DFT results

Within rev-vdW-DF2, the reaction Mo(CH2CHCHCH2)2(CH2CHCCH2)* → Mo(CH2CHCHCH2)2* + CH2CHCCH2* on Mo(110) (remark: this method puts whole depositions too far uphill) is found to have a reaction energy relative to isolated adsorbed species, without coadsorbate interactions of -0.85 eV.
cyclo[C(CH2CH3)CH2CH2CH2CH2CH2]_ads → cyclo[C(CH2CH3)CH2CH2CH2CH2CH]_ads + H_ads at the ruthenium (10-15) surface was studied in r2SCAN+rVV10//rev-vdW-DF2 (remark: not checked against measurements), where its reaction energy relative to isolated adsorbed species, without coadsorbate interactions equals -0.85 eV.